Simulation summary

| formula | symmetry | method | formation energy per atom [eV atom⁻¹] |
|---|---|---|---|
| Zr4Mn2Ge5 | Ibam, #72 | DFT-r2SCAN | -0.7 |